MACE-MPA-0 (machine-learned potential) run on Sr3NbRu2O9 (Cmmm), +1% biaxial strain in the (001) plane finished: ΔE vs. the undeformed cell = 1.944 meV per atom, average in-plane normal stress (+ tensile, − compressive) = 2.354 GPa
DFT (r2SCAN) run on chalcopyrite magnesium silicon nitride, +0.8% uniaxial strain parallel to [001] finished: ΔE vs. the undeformed cell = 0.195 meV per atom, uniaxial stress (+ tensile, − compressive) = 0.748 GPa
SevenNet-0+D3(BJ) (machine-learned potential) run on SnGeO4 (Pmn21), -3% biaxial strain in the (010) plane, other dimensions held finished: ΔE vs. the undeformed cell = 29.99 meV per atom, average in-plane normal stress (+ tensile, − compressive) = -15.13 GPa
DFT (r2SCAN) run on defect chalcopyrite zinc indium selenide, +0.75% isotropic strain within the (001) plane finished: ΔE vs. the undeformed cell = 0.488 meV per atom, average in-plane normal stress (+ tensile, − compressive) = 0.376 GPa
PET-MAD-S 1.6 (machine-learned potential) run on Ru7B3 (P63mc), -2% biaxial strain in the (10-10) plane finished: ΔE vs. the undeformed cell = 12.15 meV per atom, average in-plane normal stress (+ tensile, − compressive) = -8.835 GPa
PET-OMat-S (machine-learned potential) run on GeSb2SeTe3, free-standing 2D crystal, -2.4% in-plane biaxial strain finished: ΔE vs. the undeformed cell = 6.090 meV per atom, avg. in-plane σ2D (tension > 0) = -1.951 N/m
SevenNet-l3i5 (machine-learned potential) run on Ruddlesden-Popper Sr2ZrO4 (I4/mmm), +1% uniaxial strain parallel to [110] finished: ΔE vs. the undeformed cell = 0.707 meV per atom, uniaxial stress (+ tensile, − compressive) = 1.419 GPa
PET-OMat-S (machine-learned potential) run on titanium orthosilicate (TiSiO4) (Pmma), (001) plane strained biaxially by +2.25%, remaining dimensions unchanged finished: ΔE vs. the undeformed cell = 14.78 meV per atom, average in-plane normal stress (+ tensile, − compressive) = 4.836 GPa